{"compound": "atomic Cl adsorbed on hydroxylated α-Al2O3(1-102), with 4.1 terminal OH and 4.1 bridging OH per nm²", "system": "coverage of 0.82 nm⁻²", "method": "r2SCAN+rVV10", "remark": "not checked against measurements", "energy of adsorption, negative when adsorption is favorable [eV]": -1.43, "adsorption energy relative to ½ Cl2 [eV]": -0.12}
{"compound": "SF6 adsorbed on α-quartz SiO2(0001) with 9.7 geminal silanols per nm²", "system": "coverage 0.70 per nm², intact", "method": "ωB97M-V//r2SCAN+rVV10", "remark": "the same calculation in r2SCAN+rVV10 missed its lab check", "energy of adsorption, negative when adsorption is favorable [eV]": -0.27}
{"compound": "H2Se on unpassivated TiN(100)", "system": "associative (non-dissociative) adsorption at 0.86 nm⁻²", "method": "rev-vdW-DF2", "remark": "the same calculation in r2SCAN+rVV10 missed its lab check; the program warned about an electronic state", "energy of adsorption, negative when adsorption is favorable [eV]": -0.52}
{"compound": "C2H6 on unpassivated NiAl(110)", "system": "associative (non-dissociative) adsorption at 1.08 nm⁻²", "method": "vdW-DF2", "remark": "the same calculation in r2SCAN+rVV10 missed its lab check", "energy of adsorption, negative when adsorption is favorable [eV]": -0.19}
{"compound": "imidazole adsorbed on hydroxylated monoclinic HfO2(-111), with 2.3 terminal OH and 2.3 bridging OH per nm²", "system": "associative (non-dissociative) adsorption at 0.76 nm⁻²", "method": "ωB97M-V//r2SCAN+rVV10", "remark": "not checked against measurements", "energy of adsorption, negative when adsorption is favorable [eV]": -1.71}
{"compound": "BHCl2/Ru(0001)", "method": "optB88-vdW//rev-vdW-DF2", "remark": "the same calculation in rev-vdW-DF2 missed its lab check", "Ead (negative = bound) [eV]": -1.99, "E_f [HCl(g)/BH3(g)/H2(g) reference] [eV]": -3.78}
{"compound": "SiH(NMe2)3 adsorbed on Si(100)-(2×1), with one NH2 and one H on each dimer, and every NH2 on the same side of the row", "system": "associative (non-dissociative) adsorption at 0.85 nm⁻²", "method": "RPBE-D3//r2SCAN+rVV10", "remark": "not checked against measurements", "energy of adsorption, negative when adsorption is favorable [eV]": -0.61}
{"compound": "MoOBr3 adsorbed on Mo(110) precovered with 8.0 O per nm²", "system": "1.12 nm² cell", "method": "rev-vdW-DF2", "remark": "this method missed its lab check on clean surfaces; the layer rearranges into a higher form than its reference, and a lower one may exist", "Ead (negative = bound) [eV]": -4.18, "change in adsorption energy relative to the clean surface (positive = weaker binding) [eV]": 1.75}
{"compound": "surface-bound MoOCl3 on silicon-terminated Mo3Si(110)", "method": "optB88-vdW//rev-vdW-DF2", "remark": "the same calculation in rev-vdW-DF2 missed its lab check", "Ead (negative = bound) [eV]": -3.18, "formation energy ΔEf with respect to solid molybdenum and gaseous HCl, H2O and H2 [eV]": -3.93}